r2SCAN gives K4Cu4SeS3 (Imm2) (-2.4% biaxial strain in the (010) plane) (remark: without LO-TO splitting) an ω_max(Γ) of 354 1/cm. PET-OMat-S (machine-learned potential) predicts that Co3CuN (Pm-3m) (remark: without LO-TO splitting) has an ω_max(Γ) of 581 1/cm. MACE-MPA-0 (machine-learned potential) gives tetragonal AsPd₅Zn (P4/mmm, tetragonal) (remark: without LO-TO splitting) an ω_max(Γ) of 217 1/cm. SevenNet-l3i5 (machine-learned potential) gives orthorhombic Cu₅Ti (Cmmm, orthorhombic) (remark: without LO-TO splitting) an ω_max(Γ) of 238 1/cm. HSE06 gives cubic barium hexafluorostannate (Fm3̄m, cubic) ((001) biaxial strain, ε = -0.8%) (remark: without LO-TO splitting) an ω_max(Γ) of 613 1/cm. rVV10 gives monoclinic GaI₄Y (C2/m, monoclinic) (remark: without LO-TO splitting) an ω_max(Γ) of 170 1/cm. PBEsol predicts that Fr3CsPt2H4 (Amm2) (+1.5% biaxial strain in the (100) plane) (remark: without LO-TO splitting) has an ω_max(Γ) of 1959 1/cm. rVV10 predicts that monoclinic PdS₃Si (C2/m, monoclinic) (-0.75% strain applied along the [010] axis) (remark: without LO-TO splitting) has an ω_max(Γ) of 539 1/cm. SevenNet-0+D3(BJ) (machine-learned potential) gives rhombohedral STeW (R3m, rhombohedral) (+2% (0001) biaxial strain, out-of-plane dimension fixed) (remark: without LO-TO splitting) an ω_max(Γ) of 330 1/cm. PBEsol gives rhombohedral S₅Se₂Sn₇ (R3̄m, rhombohedral) (lattice fixed to that of Pb₇S₅Se₂) (remark: without LO-TO splitting) an ω_max(Γ) of 204 1/cm. PET-OMat-S (machine-learned potential) predicts that cubic ordered ScAl₀.₅Ga₀.₅ (Fm3̄m, cubic) (remark: without LO-TO splitting) has an ω_max(Γ) of 275 1/cm. HSE06 predicts that tetragonal Pd₂SrZr (P4/mmm, tetragonal) ((001) biaxial strain, ε = -1%) (remark: without LO-TO splitting) has an ω_max(Γ) of 177 1/cm.